DFT results

A silver–vacancy defect pair (Ag(Zn)–V(Zn)) in zincite (zinc(II) oxide) (spin-polarized, total moment 1 μB at charge state 0 and 0 μB at charge state -1) was studied in DD-r²SCAN (remark: a lower electronic state was found; such barriers missed their lab check, and real ones can be far lower), where its classical electron-capture energy barrier from the crossing of the configuration-coordinate curves, initial charge 0 equals 0.37 eV, its Marcus barrier for electron capture in charge state 0 equals 0.41 eV and its Marcus-theory energy barrier to hole capture, initial charge -1 equals 0.03 eV.